1. Pd3Te2 (space group R32, no. 155): r2SCAN shear modulus μ 33 GPa, elastic modulus 88 GPa
2. IrRuSe6Ta (space group C2/m, no. 12): r2SCAN+rVV10 volume per atom 21.4 Å3/atom
3. ScMgCu4 (space group F-43m): r2SCAN volume per atom 14.3 Å3/atom
4. LiNV (space group F-43m, no. 216): r2SCAN shear modulus μ 98 GPa, elastic modulus 244 GPa
5. Cu3MgO6Rh2 (space group C2/m, no. 12): r2SCAN (remark: the magnetic order is undecided) net spin moment 0.06 μ_B/atom
6. IrMoO5 (space group C2/c, no. 15): r2SCAN+rVV10 mass per unit volume 6.03 g/cc, signed distance to the hull of all other phases (positive above) 184 meV/atom, cohesive energy per atom 5.41 eV/atom, D(E_F) 0.27 per eV per atom
7. lithium phosphate (space group I-42m, no. 121): r2SCAN net spin moment 0.00 μ_B/atom
8. As2SrZr (space group R-3m, no. 166): HSE06 ω_max(Γ) in HSE06 without LO-TO splitting 213 1/cm
9. PbTi2 (space group P6_3/mmc, no. 194), (10-12) surface: r2SCAN surface formation energy 1.15 J/m2
10. NiW3 (space group P2_1/m, no. 11): r2SCAN volume per atom 14.5 Å3/atom
11. PbHf2O2 (space group I4/mmm): r2SCAN mass per unit volume 12.50 g/cc, signed distance to the hull of all other phases (positive above) 124 meV/atom, cohesive energy per atom 6.45 eV/atom, D(E_F) 0.39 per eV per atom
12. CP2Sr2Y2 (space group P4/mmm, no. 123): r2SCAN mass per unit volume 3.52 g/cc, signed distance to the hull of all other phases (positive above) 26 meV/atom, cohesive energy per atom 4.85 eV/atom, D(E_F) 0.16 per eV per atom